Computed values

We ran LAK on r²SCAN geometries on InP (F-43m) with Ti replacing 3.12% of the In atoms (6.1×10²⁰ cm⁻³) (dopants neutral and periodically arranged, cell fixed at undoped r2SCAN+rVV10, Wyckoff site symmetry -42m, no SOC) (remark: not checked against measurements; another form is close in energy, and other methods may prefer it) and found that its share of the conduction band edge on Ti is 0.4 % and its spin splitting of the conduction band edge (minority minus majority) is 0.004 eV.
We ran harmonic transition-state theory on rev-vdW-DF2 on the reaction SiH3Cl* → SiH2Cl* + H* on Si-terminated MnP-type RhSi(011) (axes b < a < c) precovered with 4.4 CH2CHCH2 per nm² (1.58 nm² cell) (remark: this method missed its lab check on clean surfaces' barriers; the layer rearranges into a higher form than its reference, and a lower one may exist; DFT didn't follow the whole path) and found that its log10 of the backward rate constant in s⁻¹ (300 °C, per site at unit coverages) is 0.1 and its log10 of the reaction probability per collision from the gas (300 °C, if the layer doesn't block it) is -7.9.